Calculated properties

formula	case	theory	remark	result
Ge	germanium vacancy, at the measured lattice, charge -2, spin 1, about C3v symmetry, nucleus: Ge with 4 Ge at 2.45 to 2.51 Å, 2.51 Å from the atom with the most spin, mean of 6 alike	hybrid DFT (HSE06)	the ground state is unsure; probably depends on the cell's size; sensitive to the k-mesh; rough, as it's sensitive to the k-mesh; the isotropic part lacks core polarization	principal ⁷³Ge hyperfine value (smallest in size) -5.51 MHz; principal ⁷³Ge hyperfine value (middle in size) -5.92 MHz; principal ⁷³Ge hyperfine value (largest in size) -10.3 MHz
electron-induced cleavage of a free HONO molecule into neutral NO, the OH⁺ fragment ion and 2 outgoing electrons	parent molecule: nitrous acid	B2GP-PLYP-D3(BJ)//ωB97X-D3(BJ)	this method's mean absolute error is over its lab check's limit	thermochemical threshold energy at 0 K 14.85 eV
dried amorphous SiO2, with strained, exposed Si and 1.4 free OH per nm²	C atom (in C6H16NSi; bonded to H, N and 2 C; one of 2 alike) of reacted SiH3(NiPr2) (split into C6H16NSi (on O) and H (on Si)), coverage 0.69 per nm²	PBEsol ΔSCF on r²SCAN+rVV10 geometries	its lab check passed, but had no case like this; one small patch, and a learned potential made the glass; the surface is metastable, as it has a lower form; other products may be lower	core-level C 1s binding energy (from the vacuum level of the adsorbate-free surface, calibrated to one measured line) 291.24 eV
bare Ru(0001)	ordered monolayer of the carboxylic acid C5H10O2 (R-COOH → RCOO* + ½ H2, R = butyl), 5.29 molecules per nm², 1 per cell	rev-vdW-DF2	-	number of gauche bonds in the tails 0 per cell; mean number of bonds to the surface 2 per molecule; mean bond length from the molecule's O to the surface's Ru 2.10 Å
V_O filled by two H in amorphous In-Ga-Zn-O, In:Ga:Zn = 3:2:1	avg. over sites	DD-PBE0 + transition-state theory with r²SCAN prefactors	a learned potential made the glass; not checked against measurements; in r2SCAN it would probably ionise first at some sites; a larger cell would probably lower r2SCAN's barrier at some sites	log10 of the lowest-barrier hop's rate per second (charge 0, from two H on metals to H2, at 100 °C) -5.1; log10 of the lowest-barrier hop's rate per second (charge 0, from two H on metals to H2, at 250 °C) 0.1; log10 of the lowest-barrier hop's rate per second (charge 0, from two H on metals to H2, at 400 °C) 2.9
single Co adatom on 4H-SiC(0001), with one H on each top Si atom	surface reactions not excluded	DFT (PBEsol)	the same calculation in r2SCAN+rVV10 missed its lab check; it reacts with the surface, and a lower structure may well be missing	binding energy against the free atom (positive if bound) 3.66 eV
the first transition state in the aqueous cleavage of the Si-O bond of Si(OH)3-OSiH3 (a cluster model of SiO2) by acetic acid	3 further explicit waters, etchant at 1 mol/L, associative path; at this point: Si-O forms	ωB97M-V/SMD//B3LYP-D4	-	Si-O Wiberg bond order (bond to the leaving group) 0.60; intrinsic atomic orbital charge on the central Si 1.88 e; intrinsic atomic orbital charge on the leaving O -1.00 e; Si-O Wiberg bond order (forming bond) 0.24
self-trapped holes (peroxide, charge state +2) in amorphous In-Ga-O (In:Ga = 3:1)	localized within a few Å of an O site at the valence band maximum, originally coordinated by three In at 2.01, 2.09 and 2.11 Å	hybrid DFT (HSE06)	a learned potential made the glass; not checked against measurements, and a related check on crystals missed; one site in one model	transition level below conduction band (+2/0) 1.15 eV; transition level above valence band (+2/0) 1.13 eV
amorphous oxide of Ga and Zn in the atomic ratio 1:1	O atom (bonded to 2 Ga; to 2 Ga and 1 Zn without the defect; 2.91 Å from the defect) at an O vacancy (charge +2; the missing O was bonded to 2 Ga and 2 Zn; nearest metals Ga at 2.5 Å, Zn at 2.6 Å, Zn at 3.0 Å, Ga at 3.1 Å and Zn at 3.1 Å)	HSE06 on r²SCAN geometries	such values missed their lab check; a learned potential made the glass	quadrupole coupling C_Q of ¹⁷O -5.39 MHz
amorphous InGaZnO4 of low density (5.53 g/cm³)	O atom (of a hydroxyl; neighbours Zn at 2.05 Å (which has 4 O), In at 2.16 Å (6 O), In at 2.57 Å (6 O); H at 0.968 Å; 0.97 Å from the defect) at interstitial H (charge +1; as a hydroxyl; nearest metals Zn at 2.4 Å, In at 2.6 Å, In at 2.7 Å, Ga at 2.9 Å and In at 3.4 Å)	HSE06 ΔSCF on r²SCAN geometries	a learned potential made the glass; includes a lasting rearrangement of the glass; without the cell's charged background, about 0.2 eV higher per unit of positive charge	core-level O 1s binding-energy shift (relative to its element's mean in the defect-free film) 1.07 eV
the Ta vacancy on Al/Ta-terminated D022 Al3Ta(112)	ideal cut	DFT (PBEsol)	not checked against measurements	effective formation energy (against the bulk, stoichiometric crystal at 300 °C) 0.15 eV
Si(001)-(2×1) surface covered with adsorbed chlorine	band of the Ge-Cl stretch of Cl bonded to Ge (one mode per cell) at the reacting site before the step SiCl2(g) + Cl* → SiCl3* (at a surface Ge atom next to Si), lateral cell size 2.4 nm²	DFT (PBEsol)	not checked against measurements	infrared intensity (per cell, field normal to the surface) 7.7 km/mol